formula & symmetry & method & remark & formation energy [eV/atom] \\
\hline
NbPtSi & Pnma, #62 & HSE06 & doubtful: it includes the strain energy of another functional's geometry & -1.0 \\
HfTiZr7 & P-6m2, #187 & OFR2 & - & 0.0 \\